First-principles data

crystal  system  theory  remark  initial-state chemical shift of the O 1s binding energy from its mean in the defect-free film [eV]  O 1s BE shift (initial state only, same atom, defective minus pristine) [eV]
a-InGaZnO₄ at a low density of 4.75 g/cm³  O atom (bonded to 1 In and 2 Ga; 2.93 Å from the defect) at an O vacancy holding one H (charge +1; as H on metal; the missing O was bonded to 1 In, 2 Ga and 1 Zn; nearest metals Ga at 1.9 Å, Ga at 2.2 Å, In at 2.3 Å, Zn at 2.5 Å and Ga at 3.0 Å)  r2SCAN  not checked against measurements; a learned potential made the glass; without the cell's charged background, about 0.2 eV higher per unit of positive charge; with the core hole its sign may differ  -0.04  0.21